Crystal	Symmetry	System	Theory	Remark	Formation energy from the elements [eV atom⁻¹]	lab value
As1 Ge1 Mg1 Sb1	I212121	-	LAK	doubtful: it includes the strain energy of another functional's geometry	-0.20	-
Co1 Mn2 Zn1	F-43m	-	OFR2	doubtful: it includes the strain energy of another functional's geometry	0.12	-
Ag2 In1 Sb1 Se4	Aem2	-	DFT (r2SCAN)	-	-0.31	-
F1 Hf1 S2 Tl1	P21/m	-	r²SCAN+SOC	doubtful: it includes the strain energy of another functional's geometry	-1.96	-
Hf1 O10 Se2 Ti1 Zr2	Cm	-	rev-vdW-DF2	-	-2.41	-
Al1 Ta6 Ti8	R-3	-	DFT (r2SCAN)	-	0.01	-
Cd2 Mg1 S1 Se2	Immm	-	DFT (r2SCAN)	-	-0.93	-
Ag4 Pd1 Sn1	C2	-	PET-MAD-S 1.6 (machine-learned potential)	-	-0.07	-
In2 O4 Sr1	Fd-3m	-	r²SCAN+D3(BJ)-ATM	-	-2.22	-
Pd20Te7	R-3	-	MACE-MPA-0 (machine-learned potential)	-	-0.30	-
Ge1 Hg4 S4 Si3	Cm	-	DFT-PBEsol	-	-0.11	-
TiCl2I	Cmcm	-	N12	doubtful: it includes the strain energy of another functional's geometry	-1.28	-
Al1 Ga3 Se6	Cm	-	DFT (r2SCAN)	-	-0.77	-
Cd1 Cs1 Cu1 Se2	Cmme	-	r²SCAN+rVV10	-	-0.82	-
As1 In5 Sb4	Imm2	-	r²SCAN+rVV10	doubtful: it includes the strain energy of another functional's geometry	-0.22	-
Nb1 Ta3 W8	Cm	-	DFT-PBEsol	-	-0.10	-
C1 Ge3 Si4	I-42m	-	DFT (r2SCAN)	-	0.10	-
F1 Li1 O3 S1	C2/m	2D form, layer number N = 1	SevenNet-0 (machine-learned potential)	doubtful: it includes the strain energy of another functional's geometry	-1.81	-
ScGeSe3	Cmc21	sheet, 1 layer	r²SCAN+rVV10	-	-0.99	-
In2 Mg1 Sc3	P-3m1	-	r²SCAN+D3(BJ)	-	-0.45	-
Hf2 Se8 Sn1 V1	P2/m	2D form, layer number N = 1	HSE06+D3(BJ)	not the ground state; doubtful: it includes the strain energy of another functional's geometry	-0.88	-
ZnSiO3	Pnc2	-	r²SCAN+D3(BJ)-ATM	-	-2.24	ZnSiO3 (phase not stated): formation enthalpy -1260 kJ/mol, or -2.612 eV/atom (298 K)
Mo2 Ni1 Ru3	P3m1	-	r²SCAN+rVV10	-	0.13	-
Sr4SiGe3F4	Pm	-	DFT (LDA)	doubtful: it includes the strain energy of another functional's geometry	-2.43	-
Pd1 Pt3 Si4 Zr2	C222	-	MACE-MPA-0 (machine-learned potential)	-	-0.86	-
La4AlGa3	C2/m	-	PET-OMAD-S (machine-learned potential)	-	-0.60	-
Al1 Mg3 Y3 Zn2	P-62m	-	PET-OMat-S (machine-learned potential)	doubtful: it relaxed to a cell whose proportions differ from the given one's by over 8%	-0.29	-
W4MoC5	P-6m2	-	vdW-DF2	doubtful: it includes the strain energy of another functional's geometry	-0.07	-
Y2Ag2MgGa2	C2/m	-	DFT-PBEsol	-	-0.44	-
Al1 Pd1 Sr2	R3m	-	DFT-PBEsol	-	-0.45	-
Cd3 Hg1 S2 Se2	R3m	-	PET-MAD-S 1.6+D3(BJ) (machine-learned potential)	-	-0.64	-
Co4 Mo1 Ni2 W1	Cmmm	-	DFT-PBEsol	-	-0.07	-